DFT results

Cs2SnI6 [Fm-3m], (111) surface, 7.0 Å film by DFT (PBE) -> surface energy 0.04 J/m2
Ga$_{3}$PAs$_{2}$ [No. 44], (010) surface plane, 11.8 Å thick layer by MACE-MPA-0 (machine-learned potential) -> surface energy 0.58 J/m2
iron diantimonide (FeSb$_{2}$) [No. 58], (010) surface plane, 6.4 Å thick layer by SevenNet-l3i5 (machine-learned potential) -> surface energy 0.75 J/m2
CoFe [No. 65], (100) surface plane, 8.3 Å thick layer by EAM (force field) -> surface energy 2.00 J/m2
IrCu [No. 187], (11$\bar{2}$0) surface plane, 5.3 Å thick layer by MACE-MPA-0 (machine-learned potential) -> surface energy 2.12 J/m2
Zr$_{2}$NbCN$_{2}$ [No. 44], (010) surface plane, 4.5 Å thick layer by PET-MAD-S 1.6 (machine-learned potential) -> surface energy 1.61 J/m2
RhPtO$_{4}$ [No. 65], (010) surface plane, 12.8 Å thick layer by DFT (PBE) (remark: doubtful: it includes the strain energy of another functional's geometry) -> surface energy 0.90 J/m2
wurtzite zinc sulphide, (11$\bar{2}$0) surface plane, 3.8 Å thick layer by r²SCAN+rVV10 -> surface energy 0.54 J/m2